Computed values

## Y3Rh4Ge4 [Immm]
r2SCAN results
elastic stiffness constant C11: 207 GPa
elastic stiffness constant C12: 109 GPa
elastic stiffness constant C13: 97.8 GPa
elastic stiffness constant C22: 236 GPa
elastic stiffness constant C23: 84.9 GPa
elastic stiffness constant C33: 254 GPa

## Hg₂SiF₅ [Cm]
r2SCAN+rVV10 results
elastic stiffness constant C44: 15.5 GPa
elastic stiffness constant C55: 4.0 GPa
elastic stiffness constant C66: 2.5 GPa
elastic stiffness constant C15: 6.2 GPa
elastic stiffness constant C25: 5.6 GPa
elastic stiffness constant C35: 5.4 GPa

## K₂Na(NH₂)₃ [P4₂/m]
r2SCAN results
elastic stiffness constant C11: 31.6 GPa
elastic stiffness constant C12: 11.6 GPa
elastic stiffness constant C13: 12.2 GPa
elastic stiffness constant C33: 27.1 GPa
elastic stiffness constant C44: 9.8 GPa
elastic stiffness constant C66: 10.9 GPa

## C10H20N4O4S [P-1]
r2SCAN+rVV10 results
elastic stiffness constant C24: 21.6 GPa
elastic stiffness constant C25: -13.4 GPa
elastic stiffness constant C26: -15.9 GPa
elastic stiffness constant C34: 34.1 GPa
elastic stiffness constant C35: -21.6 GPa
elastic stiffness constant C36: -16.5 GPa

## hydroboracite (CaMgB₆O₈(OH)₆·3H₂O)
r2SCAN results
elastic stiffness constant C44: 27.2 GPa
elastic stiffness constant C55: 31.3 GPa
elastic stiffness constant C66: 39.0 GPa
elastic stiffness constant C15: -10.2 GPa
elastic stiffness constant C25: 8.1 GPa
elastic stiffness constant C35: -7.0 GPa

## V₂O₅ [C2/m]
r2SCAN+rVV10 results
elastic stiffness constant C11: 221 GPa
elastic stiffness constant C12: 124 GPa
elastic stiffness constant C13: 57.7 GPa
elastic stiffness constant C22: 266 GPa
elastic stiffness constant C23: 42.1 GPa
elastic stiffness constant C33: 48.1 GPa

## Ba₂PdCuAl₆ [R-3m]
r2SCAN results
elastic stiffness constant C11: 132 GPa
elastic stiffness constant C12: 39.5 GPa
elastic stiffness constant C13: 29.2 GPa
elastic stiffness constant C33: 112 GPa
elastic stiffness constant C44: 34.6 GPa
elastic stiffness constant C14: -8.5 GPa

## Mg2Pd4Al3 [C2/m]
r2SCAN results
elastic stiffness constant C44: 42.6 GPa
elastic stiffness constant C55: 31.7 GPa
elastic stiffness constant C66: 50.2 GPa
elastic stiffness constant C15: 0.6 GPa
elastic stiffness constant C25: 26.1 GPa
elastic stiffness constant C35: 12.2 GPa

## Ag2NiF8 [P21/c]
r2SCAN+U results
elastic stiffness constant C11: 79.9 GPa
elastic stiffness constant C12: 17.1 GPa
elastic stiffness constant C13: 34.0 GPa
elastic stiffness constant C22: 47.1 GPa
elastic stiffness constant C23: 19.9 GPa
elastic stiffness constant C33: 83.6 GPa

## LaRh₃Pt₂ [P6/mmm]
r2SCAN results
elastic stiffness constant C11: 275 GPa
elastic stiffness constant C12: 144 GPa
elastic stiffness constant C13: 124 GPa
elastic stiffness constant C33: 376 GPa
elastic stiffness constant C44: 85.7 GPa

## Ca₂Ir₃PtGe₄ [P-4m2]
r2SCAN results
elastic stiffness constant C11: 167 GPa
elastic stiffness constant C12: 129 GPa
elastic stiffness constant C13: 125 GPa
elastic stiffness constant C33: 209 GPa
elastic stiffness constant C44: 48.2 GPa
elastic stiffness constant C66: 51.2 GPa

## Ca₃Pd₃Zn [Cmcm]
r2SCAN results
elastic stiffness constant C44: 33.2 GPa
elastic stiffness constant C55: 27.2 GPa
elastic stiffness constant C66: 27.3 GPa

## Ca₃La₃YS₈ [R-3m]
r2SCAN+rVV10 results
elastic stiffness constant C11: 116 GPa
elastic stiffness constant C12: 36.4 GPa
elastic stiffness constant C13: 44.0 GPa
elastic stiffness constant C33: 90.2 GPa
elastic stiffness constant C44: 48.0 GPa
elastic stiffness constant C14: -15.2 GPa

## ZrCuZn₂ [Cmcm]
r2SCAN results
elastic stiffness constant C11: 205 GPa
elastic stiffness constant C12: 71.2 GPa
elastic stiffness constant C13: 113 GPa
elastic stiffness constant C22: 220 GPa
elastic stiffness constant C23: 86.8 GPa
elastic stiffness constant C33: 168 GPa

## YVF5 [C2/c]
r2SCAN+U results
elastic stiffness constant C46: -10.8 GPa

## C₅H₈BrIN₂OS [P-1]
r2SCAN+rVV10 results
elastic stiffness constant C44: 14.4 GPa
elastic stiffness constant C55: 4.5 GPa
elastic stiffness constant C66: 8.3 GPa
elastic stiffness constant C14: 4.6 GPa
elastic stiffness constant C15: 0.8 GPa
elastic stiffness constant C16: 0.0 GPa

## brushite CaHPO₄·2H₂O
r2SCAN+rVV10 results
elastic stiffness constant C44: 19.7 GPa
elastic stiffness constant C55: 29.1 GPa
elastic stiffness constant C66: 13.4 GPa
elastic stiffness constant C15: -3.7 GPa
elastic stiffness constant C25: -2.4 GPa
elastic stiffness constant C35: -7.8 GPa

## CrVSe4 [P2/m]
r2SCAN+rVV10 results
elastic stiffness constant C44: 8.5 GPa
elastic stiffness constant C55: 8.4 GPa
elastic stiffness constant C66: 39.4 GPa
elastic stiffness constant C15: 0.2 GPa
elastic stiffness constant C25: -0.5 GPa
elastic stiffness constant C35: 0.2 GPa

## Ba₂Rh₅Si₄ [Fmmm]
r2SCAN results
elastic stiffness constant C44: 55.1 GPa
elastic stiffness constant C55: 80.7 GPa
elastic stiffness constant C66: 34.8 GPa

## BaMn3(P2O7)2 [P21/c]
r2SCAN+U results
elastic stiffness constant C11: 135 GPa
elastic stiffness constant C12: 54.5 GPa
elastic stiffness constant C13: 67.0 GPa
elastic stiffness constant C22: 116 GPa
elastic stiffness constant C23: 57.7 GPa
elastic stiffness constant C33: 171 GPa

## C₇H₁₁N₃O₅ [P2₁]
r2SCAN+rVV10 results
elastic stiffness constant C44: 5.9 GPa
elastic stiffness constant C55: 4.1 GPa
elastic stiffness constant C66: 10.5 GPa
elastic stiffness constant C15: 2.3 GPa
elastic stiffness constant C25: -0.1 GPa
elastic stiffness constant C35: 7.0 GPa

## Ba₂MgGa₄Ge₃ [P-4m2]
r2SCAN results
elastic stiffness constant C11: 69.0 GPa
elastic stiffness constant C12: 50.7 GPa
elastic stiffness constant C13: 33.8 GPa
elastic stiffness constant C33: 72.9 GPa
elastic stiffness constant C44: 31.8 GPa
elastic stiffness constant C66: 29.6 GPa

## CrN [I4₁md]
r2SCAN results
elastic stiffness constant C11: 643 GPa
elastic stiffness constant C12: 25.5 GPa
elastic stiffness constant C13: 56.4 GPa
elastic stiffness constant C33: 512 GPa
elastic stiffness constant C44: 182 GPa
elastic stiffness constant C66: 168 GPa

## Hf2NbC2 [C2/c]
r2SCAN results
elastic stiffness constant C46: 24.5 GPa

## Bi₂ScIrO₈ [Cmmm]
r2SCAN results
elastic stiffness constant C44: 58.2 GPa
elastic stiffness constant C55: 86.6 GPa
elastic stiffness constant C66: 23.7 GPa

## Gd(C₂O₄)Cl·3H₂O [P2₁/c]
r2SCAN+rVV10 results
elastic stiffness constant C46: 2.3 GPa

## CuMn₃Cr₈S₁₆ [R3m]
r2SCAN results
elastic stiffness constant C11: 140 GPa
elastic stiffness constant C12: 70.4 GPa
elastic stiffness constant C13: 65.9 GPa
elastic stiffness constant C33: 143 GPa
elastic stiffness constant C44: 30.9 GPa
elastic stiffness constant C14: -4.0 GPa

## CaY₂Pt₃ [P4/mmm]
r2SCAN results
elastic stiffness constant C11: 153 GPa
elastic stiffness constant C12: 70.3 GPa
elastic stiffness constant C13: 66.8 GPa
elastic stiffness constant C33: 143 GPa
elastic stiffness constant C44: 36.4 GPa
elastic stiffness constant C66: 40.3 GPa

## Bi₂OS₂ [Ibam]
r2SCAN+rVV10 results
elastic stiffness constant C44: 15.2 GPa
elastic stiffness constant C55: 13.8 GPa
elastic stiffness constant C66: 9.5 GPa

## CsBrF₆ [R-3]
r2SCAN results
elastic stiffness constant C11: 28.0 GPa
elastic stiffness constant C12: 8.6 GPa
elastic stiffness constant C13: 4.7 GPa
elastic stiffness constant C33: 33.5 GPa
elastic stiffness constant C44: 2.4 GPa
elastic stiffness constant C14: 0.2 GPa

## AgCrP2S6 [P2/c]
r2SCAN+rVV10 results
elastic stiffness constant C46: -3.8 GPa

## RbAg3Se2 [C2/m]
r2SCAN results
elastic stiffness constant C44: 12.8 GPa
elastic stiffness constant C55: 12.7 GPa
elastic stiffness constant C66: 10.1 GPa
elastic stiffness constant C15: -3.8 GPa
elastic stiffness constant C25: 3.4 GPa
elastic stiffness constant C35: 2.6 GPa